Simulation summary

Calculations on C12H8O4S4 in No. 20 ((001) biaxial strain, ε = +2.4%) with LDA yield a calculated electronic band gap of 1.38 eV.
Calculations on Ta2Ir5RuGe4 in No. 139 (cell parameters taken from Ta2Ir5RuSi4) with HSE06 yield a calculated electronic band gap of 0.00 eV.
With r²SCAN, we obtain for As3Se2S2 in No. 12 a calculated electronic band gap of 0.00 eV.
Calculations on L10 FeNi in P4/mmm (+2.4% uniaxial strain along [001]) with r²SCAN yield a calculated electronic band gap of 0.00 eV.
Calculations on CoCr2Se4 in No. 12 ((001) biaxial strain, ε = -1.5%) with HSE06 yield a calculated electronic band gap of 0.00 eV.
Calculations on orpiment (As2S3) in No. 14 with PBE0 yield a calculated electronic band gap of 3.42 eV. Experimentally, it has a band gap of 2.5 eV (monoclinic).
With HSE06, we obtain for Cd5SSeTe3 in R3m (R3m order with 7% unlike pairs) a calculated electronic band gap of 0.96 eV.
Calculations on Ti5Pt in No. 65 (ε_[010] = +1%, uniaxial) with PBEsol yield a calculated electronic band gap of 0.00 eV.
With PBEsol+DMFT, we obtain for ludlamite (H8Fe3P2O12) a calculated electronic band gap of 4.30 eV.
With HSE06+D3(BJ), we obtain for Hf3Se5Te in No. 146 a calculated electronic band gap of 0.91 eV.
With PBEsol, we obtain for LiLu2NbO6 in P21/c (+0.8% biaxial strain in the (010) plane) a calculated electronic band gap of 3.54 eV.
Calculations on C4H9N7 in No. 11 with revPBE0 yield a calculated electronic band gap of 7.21 eV.